1. ordered Ta₀.₇₅Nb₀.₂₅CoGe (space group P4̄3m): OFR2 mixing enthalpy with respect to F4̄3m NbCoGe and F4̄3m TaCoGe -0.315 meV atom⁻¹
2. TaNbCo2Ge2 (space group P-4m2): RPA@r²SCAN mixing enthalpy with respect to F4̄3m NbCoGe and F4̄3m TaCoGe -4.575 meV atom⁻¹